At the r²SCAN+rVV10 level, amorphous Sn45In32Ga23 oxide (remark: a learned potential made the glass) shows a ⟨Z*⟩ of Ga of 3.02 e, a ⟨Z*⟩ of In of 3.32 e, a ⟨Z*⟩ of O of -2.08 e and a ⟨Z*⟩ of Sn of 4.07 e.